Calculated properties

We ran PBEsol on Ba2OBrI [C2/m, monoclinic] (remark: without LO-TO splitting) and found that its highest-frequency Γ mode without LO–TO splitting is 407 cm^-1.
When V4SnB2Se [P-6m2, hexagonal] is calculated with PBEsol (remark: without LO-TO splitting), the highest-frequency Γ mode without LO–TO splitting is 673 cm^-1.
We ran SevenNet-0+D3(BJ) (machine-learned potential) on the potassium gold fluoride KAuF6 [R-3, rhombohedral] (remark: without LO-TO splitting) and found that its highest-frequency Γ mode without LO–TO splitting is 554 cm^-1.
We ran HSEsol on the Ta-Pt-Ag compound TaPt2Ag [I4/mmm, tetragonal] (remark: without LO-TO splitting) and found that its highest-frequency Γ mode without LO–TO splitting is 196 cm^-1.
We ran r2SCAN on the zirconium vanadium chromium germanide Zr4V3CrGe4 [C2/m, monoclinic] (pressure: 10 GPa) (remark: without LO-TO splitting) and found that its highest-frequency Γ mode without LO–TO splitting is 337 cm^-1.
When the scandium yttrium nitride Sc5Y3N8 [P4mm, tetragonal] is calculated with PET-MAD-S 1.6 (machine-learned potential) (remark: without LO-TO splitting), the highest-frequency Γ mode without LO–TO splitting is 611 cm^-1.
When ZrSi4C2Ge3 [Imm2] is calculated with PBEsol (remark: without LO-TO splitting), the highest-frequency Γ mode without LO–TO splitting is 798 cm^-1.
We ran PET-OMat-S (machine-learned potential) on the Co-Pd-Ni compound CoPdNi4 [P3m1, trigonal] (+2.4% axial strain in the [11-20] direction) (remark: without LO-TO splitting) and found that its highest-frequency Γ mode without LO–TO splitting is 286 cm^-1.
We ran LDA on MoOBr2I2 [C2/m] (+1.5% biaxial strain in the (001) plane) (remark: without LO-TO splitting) and found that its highest-frequency Γ mode without LO–TO splitting is 475 cm^-1.
We ran PBEsol on the Sc-Mn-Co compound ScMnCo4 [F-43m, cubic] (using the YMnCo4 cell parameters) (remark: without LO-TO splitting) and found that its highest-frequency Γ mode without LO–TO splitting is 329 cm^-1.
We ran PBEsol on the Li-Ta-Os-Pb compound LiTaOsPb [F-43m, cubic] (remark: without LO-TO splitting) and found that its highest-frequency Γ mode without LO–TO splitting is 386 cm^-1.
We ran r2SCAN on CdScAu2Si2 [P-6m2] (remark: without LO-TO splitting) and found that its highest-frequency Γ mode without LO–TO splitting is 334 cm^-1.
We ran PET-OMat-S+D3(BJ) (machine-learned potential) on the gold gallium telluride AuGaTe2 [P1, triclinic] ((001) plane strained biaxially by -1%) (remark: without LO-TO splitting) and found that its highest-frequency Γ mode without LO–TO splitting is 236 cm^-1.
When Cs2LiAg3F6 [C2] (on the lattice of Cs2Na3LiF6) is calculated with r2SCAN (remark: without LO-TO splitting), the highest-frequency Γ mode without LO–TO splitting is 525 cm^-1.
We ran MACE-MPA-0 (machine-learned potential) on ordered Mg0.25Cd0.25Zn0.5Se [R3m, rhombohedral] (remark: without LO-TO splitting) and found that its highest-frequency Γ mode without LO–TO splitting is 286 cm^-1.
When the calcium lead bromide Ca2PbBr6 [C2/m, monoclinic] ((001) plane strained biaxially by +2.4%) is calculated with HSE06+D3(BJ) (remark: without LO-TO splitting), the highest-frequency Γ mode without LO–TO splitting is 227 cm^-1.